| Compound | Symmetry | Functional | Volume [Å³ per atom] |
|---|---|---|---|
| Tm2GeAt2 | P-3m1 | r2SCAN+rVV10 | 33 |
| In2GeTe6 | C2/c | r2SCAN+rVV10 | 38 |
| V2Ru5Ge | Pbam | DFT-r2SCAN | 13 |
| Cs2PuBr4F2 | P-1 | r2SCAN+U | 34 |
| LaPt3B | P4mm | DFT-r2SCAN | 17 |
| C14H19IN2 | P-1 | r2SCAN+rVV10 | 10 |
| Ag4SiTe5 | I4 | r2SCAN+rVV10 | 24 |
| Zn2MnWO6 | P21/c | r2SCAN+U | 11 |